hexagonal gallium(III) nitride, In_Ga–Cd_Ga, charge 0, spin 1/2, about Cs symmetry, nucleus: In with 4 N at 2.10 to 2.11 Å, part of the defect, 5.15 Å from the atom with the most spin by r2SCAN on HSE06 geometries => ¹¹⁵In nuclear quadrupole coupling constant 45.9 MHz, site spin magnetisation (Voronoi-cell integration) 0.002 electrons
IGZO (P2/m, no. 10), W_In–Li_Zn, Ga and Zn ordered in rows, charge +1, spin 1/2, on the In site with 6 O at a mean 2.19 Å, about C1 symmetry, nucleus: In with 6 O at 2.13 to 2.29 Å, 3.34 Å from the atom with the most spin by r2SCAN on HSE06 geometries (remark: sensitive to the k-mesh) => ¹¹⁵In nuclear quadrupole coupling constant 164 MHz, site spin magnetisation (Voronoi-cell integration) 0.020 electrons